When YMg₂ZrAu₄ (space group P4/mmm) is calculated with r2SCAN, the energy of formation is -0.73 eV/atom.

We ran r2SCAN on SrAg₃Ge (space group I4mm) and found that its quadrupole coupling size (Ge) is 21.4 MHz and its highest NQR line (Ge) is 3.56 MHz.

We ran r2SCAN on ZrV4Ru5 (space group P4/mmm) and found that its shear modulus is 89.7 GPa, its Young's modulus is 238 GPa, its Poisson ratio is 0.33, its density is 9.34 g/cm³, its hydrostatic bulk modulus is 231 GPa and its universal anisotropy index is 0.11.

When K2ZrAs2S6 (space group P-3) is calculated with r2SCAN+rVV10, the electron density of states mass is 6.9 m_e, the effective density of conduction states at 300 K is 4.5e+20 per cm³, the distance to the next conduction band is 0.48 eV, the hole mass is 1.6 m_e, the hole density of states mass is 5.7 m_e and the effective density of valence states at 300 K is 3.5e+20 per cm³.